[ωB97X-D3(BJ)] gaseous Co(NH2)(chd)⁻, quartet, anion of: amido(1,3-cyclohexadiene)cobalt (remark: a ground state's spin is unsure): Co Hirshfeld charge = 0.18 e, Hirshfeld partial charge on the amido ligand = -0.39 e, Hirshfeld charge on the 1,3-cyclohexadiene ligand = -0.80 e, Hirshfeld spin on Co = 2.52, spin population of the amido fragment from Hirshfeld analysis = 0.12, Hirshfeld spin population on the 1,3-cyclohexadiene ligand = 0.36
[ωB97X-D3(BJ)] gaseous CoCl⁺, quartet, cation of: cobalt monochloride: Co Hirshfeld charge = 1.00 e, Cl Hirshfeld charge = 0.00 e, Hirshfeld spin on Co = 2.70, Hirshfeld spin on Cl = 0.30
[ωB97X-D3(BJ)] gaseous CoI(CO)3⁻, doublet, anion of: tricarbonyliodocobalt: Co Hirshfeld charge = -0.12 e, I Hirshfeld charge = -0.47 e, lowest Hirshfeld charge on any carbonyl ligand = -0.15 e, most positive carbonyl ligand charge (Hirshfeld) = -0.10 e, Hirshfeld spin on Co = 1.04, Hirshfeld spin on I = 0.06
[ωB97X-D3(BJ)] gaseous CoF(CO)3⁺, quartet, cation of: tricarbonylfluorocobalt (remark: a ground state's spin is unsure): Co Hirshfeld charge = 0.44 e, F Hirshfeld charge = -0.25 e, net Hirshfeld charge of each carbonyl (CO) ligand = 0.27 e, Hirshfeld spin on Co = 2.60, Hirshfeld spin on F = 0.25, Hirshfeld spin population on each CO ligand = 0.05
[ωB97X-D3(BJ)] gaseous CoCl2Br⁺, quartet, rearranged, cation of: bromodichlorocobalt: Co Hirshfeld charge = 0.56 e, minimum Hirshfeld charge on a single Cl atom = -0.11 e, most positive Cl net atomic charge by Hirshfeld partitioning = 0.21 e, Br Hirshfeld charge = 0.34 e, Hirshfeld spin on Co = 2.70, minimum Hirshfeld atomic spin population ρs(Cl) = 0.03
[ωB97X-D3(BJ)] gaseous CoCp, name: (cyclopentadienyl)cobalt: Co Hirshfeld charge = 0.28 e, sum of Hirshfeld atomic charges over the C5H5 ligand = -0.28 e, Hirshfeld spin on Co = 1.88, cyclopentadienyl ligand spin population from Hirshfeld analysis = 0.12
[ωB97X-D3(BJ)] gaseous CoF(CO)2, name: dicarbonylfluorocobalt: Co Hirshfeld charge = 0.26 e, F Hirshfeld charge = -0.37 e, net Hirshfeld charge of each carbonyl (CO) ligand = 0.05 e, Hirshfeld spin on Co = 1.97, Hirshfeld spin on F = 0.09, Hirshfeld spin population on each CO ligand = -0.03
[ωB97X-D3(BJ)] gaseous CoCl(tmeda)⁺, quartet, cation of: chloro(tetramethylethylenediamine)cobalt: Co Hirshfeld charge = 0.40 e, Cl Hirshfeld charge = -0.22 e, Hirshfeld charge on the tetramethylethylenediamine ligand = 0.82 e, Hirshfeld spin on Co = 2.66, Hirshfeld spin on Cl = 0.17, Hirshfeld spin population on the tetramethylethylenediamine ligand = 0.17